Calculated properties

Formula; Symmetry; System; Functional; Result
sudovikovite (PtSe2); -; substitutional Cd on the Pt site, 1 of 9 replaced; SCAN+rVV10; density of states within about 0.4 eV of the Fermi level 0.243 states/eV per atom
IrMg2Si2; P4/mbm, #127; neutral antisite Si on the Mg sublattice, 40-atom simulation cell; PBEsol; "mean outward shift of the defect site's first shell of neighbours -0.010 Å; largest shift of a host atom 0.862 Å"
AlInTiHf; P4mm, #99; -; HSE12; density of states within about 0.4 eV of the Fermi level 0.475 states/eV per atom
CuPdLaCa; Amm2, #38; -; HSE06; density of states within about 0.4 eV of the Fermi level 0.556 states/eV per atom